Computed values

formula, space group, case, theory, remark, result
NaAlBiH, "P6_3mc, hexagonal", -, r²SCAN, -, electron effective mass 0.08 electron masses
CaLaZn4, "F-43m, cubic", -, r²SCAN, -, density 5.997 g/cm³; mean distance to the nearest neighbour 2.935 Å; lattice constant a 7.873 Å; mean distance from the La site to its 16 nearest neighbours 3.299 Å
Nb3Rh, Pm-3n, +2% biaxial strain in the (111) plane, HSE, without LO-TO splitting, highest zone-center phonon 317 cm⁻¹
CsPbBiCl6, "P312, trigonal", -, DFT-LDA, doubtful: it relaxed to a cell whose proportions differ from the given one's by over 8%, formation energy -1.41 eV per atom
Sn3VS7Te, "P3m1, trigonal", -, PET-OMat-S (machine-learned potential), doubtful: it includes the strain energy of another functional's geometry, formation energy -0.41 eV per atom
PbSn4SeTe4, "I4mm, tetragonal", -, optB88-vdW, -, hole mass (harmonic mean over directions) 0.132 m_e
YTiIrZn, "F-43m, cubic", -, PBEsol+DMFT, -, largest lasting moment of a d shell in the paramagnet 0.295 μB; largest instantaneous moment of a d shell 1.671 μB; mass enhancement of the quasiparticles 1.205
Ca3NF3, P21/m, -, GAM, -, calculated smallest direct gap 2.002 eV